DFT results

- Cs₄CaPbSn₂Br₁₂ in I4/mmm: AM05 (remark: doubtful: it includes the strain energy of another functional's geometry) enthalpy of mixing ΔH_mix from the P4/mmm end members Cs₂PbSnBr₆ and Cs₂CaSnBr₆ 2.239 meV per atom